Computed values

Formula & System & Method & Remark & Result \\
\hline
amorphous HfO2 film on a monolayer of WSe2 & W atom (bonded to 5 Se at 2.50 to 2.52 Å; 2.6 Å from the defect's centre; 3.1 Å into the monolayer WSe2 from the other interface) at a Se vacancy (charge -1; spin moment 1 μB; 1.6 Å into the monolayer WSe2 from the interface) in a stack & HSE06 ΔSCF on HSE06+D3(BJ) geometries & atoms' shifts narrowly missed their lab check; one small model of the interface; the mean of any spin-split line & W 4f core-level shift relative to the same atom in the defect-free structure -0.73 eV \\
2H-WS2 & Ta–N complex (Ta_W–N_S), 2H polytype, at the measured lattice, charge 0, atom: W with 1 N at 2.00 Å and 5 S at 2.40 to 2.43 Å, 2.0 Å from the defect & HSE06 ΔSCF on r2SCAN geometries & such values missed their lab check, which had only other elements & W 4f BE shift vs. pristine crystal -0.11 eV \\